Formula, Symmetry, System, Theory, Remark, Result
Pt3SSe5, -, freestanding sheet, hybrid DFT (HSE06), -, calculated widest gap near the Fermi level 2.099 eV; calculated gap between filled and empty levels 2.099 eV
Te2Se, C2, -, PBE+D3(BJ), doubtful, mean distance to the nearest neighbour 2.731 Å; mean distance from Te to its 2 nearest neighbours 2.821 Å; mean distance from Se to its 2 nearest neighbours 2.731 Å